DFT results

We ran r2SCAN+U on FeF4 (#15) and found that its E_form is -2.08 eV/atom.